DFT results

[optB86b-vdW] PbS3 (space group P21/m): density = 4.98 g cm⁻³, decomposition energy ΔEd (compound minus competing phases) = 73 meV atom⁻¹
[r2SCAN+rVV10] CaPdIn4 (space group Cmcm): density = 7.22 g cm⁻³, decomposition energy ΔEd (compound minus competing phases) = 10 meV atom⁻¹, cohesive energy Ec = 3.41 eV/atom, density of states at the Fermi level = 0.31 per eV per atom
[r2SCAN+rVV10] Ag2ZnSnS4 (space group I-42m): density = 4.86 g cm⁻³, decomposition energy ΔEd (compound minus competing phases) = 27 meV atom⁻¹, cohesive energy Ec = 3.42 eV/atom [experiment: Ag2ZnSnS4 (pirquitasite, I-4): density 4.822 g/cm³ (calculated from X-ray cell, X-ray diffraction)]
[r2SCAN meta-GGA] Sc4ZnGa3 (space group #166): density = 5.08 g cm⁻³, decomposition energy ΔEd (compound minus competing phases) = 31 meV atom⁻¹, cohesive energy Ec = 3.86 eV/atom, density of states at the Fermi level = 0.45 per eV per atom
[r2SCAN+rVV10] δ-hafnium nitride, non-spin-polarized: density = 13.89 g cm⁻³, cohesive energy Ec = 7.71 eV/atom, density of states at the Fermi level = 0.295 per eV per atom [experiment: HfN (Fm-3m): density 13840 kg/m³, cohesive energy 371 kcal/mol]
[r2SCAN+U+rVV10] Fe11O12 (space group #2): density = 5.69 g cm⁻³, decomposition energy ΔEd (compound minus competing phases) = 34 meV atom⁻¹
[r2SCAN+rVV10] lithium aluminum selenide (LiAlSe2) (space group #33): density = 3.47 g cm⁻³, decomposition energy ΔEd (compound minus competing phases) = -93 meV atom⁻¹, cohesive energy Ec = 3.94 eV/atom
[r2SCAN meta-GGA] Cs3Sr2F7 (space group #139): density = 4.27 g cm⁻³, decomposition energy ΔEd (compound minus competing phases) = 18 meV atom⁻¹, cohesive energy Ec = 4.51 eV/atom
[r2SCAN meta-GGA] Fe6AlGe (space group #123): density = 7.45 g cm⁻³, decomposition energy ΔEd (compound minus competing phases) = 32 meV atom⁻¹, cohesive energy Ec = 4.53 eV/atom, density of states at the Fermi level = 0.55 per eV per atom
[r2SCAN meta-GGA] BiMoO4 (space group #2): density = 6.94 g cm⁻³, decomposition energy ΔEd (compound minus competing phases) = 67 meV atom⁻¹, cohesive energy Ec = 4.98 eV/atom
[PBE0] Lu17Al6TcO36 (space group #1): density = 8.55 g cm⁻³, decomposition energy ΔEd (compound minus competing phases) = 60 meV atom⁻¹
[r2SCAN meta-GGA] roterbärite (BiCuPdSe3): density = 7.38 g cm⁻³, decomposition energy ΔEd (compound minus competing phases) = -19 meV atom⁻¹, cohesive energy Ec = 3.35 eV/atom
[r2SCAN meta-GGA] MgGa (space group I41/a): density = 4.12 g cm⁻³, decomposition energy ΔEd (compound minus competing phases) = 8 meV atom⁻¹, cohesive energy Ec = 2.44 eV/atom, density of states at the Fermi level = 0.31 per eV per atom
[r2SCAN meta-GGA] Ti15OsS32 (space group #8): density = 3.41 g cm⁻³, decomposition energy ΔEd (compound minus competing phases) = 42 meV atom⁻¹, cohesive energy Ec = 5.00 eV/atom
[r2SCAN meta-GGA] Ba3AlSb3 (space group #64): density = 4.87 g cm⁻³, decomposition energy ΔEd (compound minus competing phases) = -38 meV atom⁻¹, cohesive energy Ec = 3.62 eV/atom [experiment: density 4.998 g/cm³ (orthorhombic, X-ray density)]
[r2SCAN meta-GGA] Zr2Au3Al4 (space group Cmce): density = 9.26 g cm⁻³, decomposition energy ΔEd (compound minus competing phases) = 3 meV atom⁻¹, cohesive energy Ec = 4.61 eV/atom, density of states at the Fermi level = 0.29 per eV per atom